DFT results

half-Heusler HfRhAs
functional: DD-r2SCANH
computed smallest direct gap: 0.983 eV

tetragonal In2AlAs2Sb [No. 119]
functional: PET-MAD-S 1.6 (machine-learned potential)
lowest optical phonon at the zone centre (negative if imaginary): 46.62 cm⁻¹
mean lattice thermal conductivity at 300 K: 11.24 W/(m K)
lattice thermal conductivity across the c axis at 300 K: 12.94 W/(m K)
mean lattice thermal conductivity at 300 K with a single isotope of each element: 11.28 W/(m K)

tetragonal Mn3Ni2 intermetallic [No. 123]
functional: PET-OMat-S (machine-learned potential)
remark: doubtful: it relaxed to a cell whose proportions differ from the given one's by over 8%
bulk modulus: 124 GPa

orthorhombic Mg3MnFe2Pt6 intermetallic [No. 65]
functional: hybrid DFT (HSE06)
remark: not the ground state
formation energy: -0.79 eV/atom